r2SCAN on HSE06 geometries gives tungsten incorporated on the zirconium sublattice (W_Zr) in m-ZrO2 (charge 0, spin 1, about C1 symmetry, nucleus: O with 2 Zr at 2.05 to 2.13 Å and 1 W at 2.06 Å, 2.06 Å from the atom with the most spin) (remark: in a test radical the isotropic part was over 25% off the all-electron value) a ¹⁷O isotropic hyperfine coupling constant of -2.15 MHz and an anisotropic ¹⁷O hyperfine coupling constant b (A∥ = a + 2b) of -2.52 MHz.